First-principles data

## α-AgVO3 in C2/c, (001) surface, 10.6 Å film
DFT-r2SCAN results
E_vac − E_VBM: 7.09 eV

## In6Ga2TeSe7 in Cm, sheet, 1 layer
TM results
remark: doubtful
E_vac − E_VBM: 5.83 eV